First-principles data

formula, case, theory, remark, result
interstitially incorporated Sn in amorphous Ta₂N, "relaxed from the largest voids, site-averaged", r2SCAN meta-GGA, this method missed its lab check; a learned potential made the glass; the glass settled further at some sites; single hops understate the barrier to diffusion, lowest hopping barrier (single jump) 2.13 eV; E_sol at the TS of the minimum-barrier hop (vs. bulk Sn) 3.24 eV
interstitially incorporated Pd in amorphous TaN, "relaxed from the largest voids, site-averaged", PBEsol on r²SCAN geometries, the same calculation in r2SCAN missed its lab check; a learned potential made the glass; the glass settled further at some sites; single hops understate the barrier to diffusion, lowest hopping barrier (single jump) 2.03 eV; E_sol at the TS of the minimum-barrier hop (vs. bulk Pd) 2.24 eV
an extra W atom in amorphous Ti42Si8N50, "relaxed from the largest voids, mean over sites", r2SCAN meta-GGA, this method missed its lab check; a learned potential made the glass; the glass settled further at some sites; single hops understate the barrier to diffusion, lowest hopping barrier (single jump) 1.73 eV; E_sol at the TS of the minimum-barrier hop (vs. bulk W) 2.81 eV
interstitially incorporated Mo in amorphous NbN, "relaxed from the largest voids, site-averaged", RPBE on r²SCAN geometries, the same calculation in r2SCAN missed its lab check; a learned potential made the glass; the glass settled further at some sites; other atoms move most in some hops; single hops understate the barrier to diffusion, lowest hopping barrier (single jump) 1.59 eV; E_sol at the TS of the minimum-barrier hop (vs. bulk Mo) 2.57 eV
interstitially incorporated Al in amorphous Ru₅₀Zr₅₀, "relaxed from the largest voids, site-averaged", PBEsol on r²SCAN geometries, the same calculation in r2SCAN missed its lab check; a learned potential made the glass; single hops understate the barrier to diffusion, lowest hopping barrier (single jump) 1.11 eV
interstitially incorporated Au in amorphous Ti₄₂Si₈N₅₀, "relaxed from the largest voids, site-averaged", PBEsol on r²SCAN geometries, the same calculation in r2SCAN missed its lab check; a learned potential made the glass; the glass settled further at some sites; single hops understate the barrier to diffusion, lowest hopping barrier (single jump) 1.87 eV; E_sol at the TS of the minimum-barrier hop (vs. bulk Au) 2.25 eV
interstitially incorporated Cu in amorphous Ta₂N, "relaxed from the largest voids, site-averaged", RPBE on r²SCAN geometries, the same calculation in r2SCAN missed its lab check; a learned potential made the glass; the glass settled further at some sites; single hops understate the barrier to diffusion, lowest hopping barrier (single jump) 1.57 eV; E_sol at the TS of the minimum-barrier hop (vs. bulk Cu) 1.64 eV
an extra Ir atom in amorphous Ru50Ti50, "relaxed from the largest voids, mean over sites", RPBE on r²SCAN geometries, the same calculation in r2SCAN missed its lab check; a learned potential made the glass; single hops understate the barrier to diffusion, lowest hopping barrier (single jump) 1.21 eV
an extra Mo atom in amorphous Ta50N32O18, "relaxed from the largest voids, mean over sites", r2SCAN meta-GGA, this method missed its lab check; a learned potential made the glass; some hops end in hardly any well; a lower path may be missing; the glass settled further at some sites; single hops understate the barrier to diffusion, lowest hopping barrier (single jump) 1.52 eV; E_sol at the TS of the minimum-barrier hop (vs. bulk Mo) 2.58 eV
interstitially incorporated Rh in amorphous Ru₅₀Zr₅₀, "relaxed from the largest voids, site-averaged", r2SCAN meta-GGA, this method missed its lab check; a learned potential made the glass; single hops understate the barrier to diffusion, lowest hopping barrier (single jump) 1.05 eV
interstitially incorporated K in amorphous WN, "relaxed from the largest voids, site-averaged", r2SCAN meta-GGA, this method missed its lab check; a learned potential made the glass; a lower path may be missing; some hops end in hardly any well; other atoms move most in some hops; single hops understate the barrier to diffusion, lowest hopping barrier (single jump) 3.36 eV; E_sol at the TS of the minimum-barrier hop (vs. bulk K) 4.47 eV
interstitially incorporated Mo in amorphous Hf₄₁Si₁₁N₄₈, "relaxed from the largest voids, site-averaged", RPBE on r²SCAN geometries, the same calculation in r2SCAN missed its lab check; a learned potential made the glass; single hops understate the barrier to diffusion, lowest hopping barrier (single jump) 1.52 eV; E_sol at the TS of the minimum-barrier hop (vs. bulk Mo) 2.97 eV
interstitially incorporated W in amorphous TaC, "relaxed from the largest voids, site-averaged", r2SCAN meta-GGA, this method missed its lab check; a learned potential made the glass; a lower path may be missing; the glass settled further at some sites; single hops understate the barrier to diffusion, lowest hopping barrier (single jump) 2.10 eV; E_sol at the TS of the minimum-barrier hop (vs. bulk W) 1.97 eV
interstitially incorporated Mo in amorphous Mo₂C, "relaxed from the largest voids, site-averaged", RPBE on r²SCAN geometries, the same calculation in r2SCAN missed its lab check; a learned potential made the glass; other atoms move most in some hops; single hops understate the barrier to diffusion, lowest hopping barrier (single jump) 2.45 eV; E_sol at the TS of the minimum-barrier hop (vs. bulk Mo) 3.35 eV
interstitially incorporated Rh in amorphous Pd₈₀Si₂₀, "relaxed from the largest voids, site-averaged", RPBE on r²SCAN geometries, the same calculation in r2SCAN missed its lab check; a learned potential made the glass; single hops understate the barrier to diffusion, lowest hopping barrier (single jump) 0.85 eV
interstitially incorporated Ga in amorphous Ti₄₂C₁₇N₄₁, "relaxed from the largest voids, site-averaged", r2SCAN meta-GGA, this method missed its lab check; a learned potential made the glass; single hops understate the barrier to diffusion, lowest hopping barrier (single jump) 0.63 eV; E_sol at the TS of the minimum-barrier hop (vs. bulk Ga) 1.45 eV